Computed values

Task: estimate the HSE06 result for monoclinic LiMnSiO<sub>4</sub> [No. 7].
Answer: computed band gap 2.48 eV

Q: What does r2SCAN give for cubic ordered Hf<sub>0.5</sub>Ti<sub>0.5</sub>Fe<sub>2</sub> [No. 216]?
A: The largest atomic moment is 2.49 μB, the magnetisation is 0.99 T and the size of the spin polarisation at Fermi level is 4 %.

Task: estimate the r2SCAN result for Sc2IrO5 [Cmcm] (remark: the magnetic order is undecided).
Answer: largest atomic moment 0.24 μB, magnetisation 0.06 T, size of the spin polarisation at Fermi level 57 % and lead of parallel spins over the best other order 1 meV per magnetic atom

Q: What does r2SCAN+rVV10 give for MgAl2SiN4 [Pmn21]?
A: The energy of formation is -1.55 eV per atom.

Task: estimate the r2SCAN+rVV10 result for monoclinic Mn<sub>2</sub>HfSe<sub>4</sub> [No. 12].
Answer: volume 21.9 Å³ per atom

Q: What does r2SCAN+rVV10 give for orthorhombic FeNb<sub>4</sub>Te<sub>4</sub> [No. 72]?
A: The computed band gap is 0.00 eV.

Q: What does r2SCAN give for triclinic Sr<sub>2</sub>Ge<sub>3</sub> [No. 2]?
A: The energy of formation is -0.61 eV per atom.

Task: estimate the r2SCAN result for trigonal La<sub>3</sub>Hf<sub>4</sub>N<sub>3</sub> [No. 147].
Answer: energy of formation -1.02 eV per atom

Q: What does r2SCAN give for trigonal In<sub>2</sub>C [No. 147]?
A: The density is 6.27 g/cm³, the cohesive energy is 4.10 eV/atom and the states at Fermi level is 0.29 per eV per atom.

Task: estimate the r2SCAN result for NaN3 [R-3m].
Answer: net moment 0.00 μB per atom

Task: estimate the r2SCAN+rVV10 result for monoclinic CuAsF<sub>5</sub> [No. 4].
Answer: energy of formation -2.08 eV per atom

Q: What does r2SCAN give for monoclinic Zn<sub>2</sub>InO<sub>4</sub> [No. 10]?
A: The density is 5.61 g/cm³, the energy above competing phases is 54 meV/atom and the cohesive energy is 3.93 eV/atom.

Q: What does r2SCAN+U give for rhombohedral CdNiO<sub>2</sub> [No. 166]?
A: The lead of parallel spins over the best other order is -5 meV per magnetic atom.

Q: What does r2SCAN give for tetragonal MnNiAl [No. 107]?
A: The bulk modulus is 122 GPa.

Task: estimate the r2SCAN+rVV10 result for cubic Ba<sub>2</sub>CaTeO<sub>6</sub> [No. 225].
Answer: net moment 0.00 μB per atom

Q: What does r2SCAN give for monoclinic Mg<sub>2</sub>ZrCr [No. 11]?
A: The largest atomic moment is 3.15 μB, the magnetisation is 0.00 T, the size of the spin polarisation at Fermi level is 0.00 % and the lead of parallel spins over the best other order is -98 meV per magnetic atom.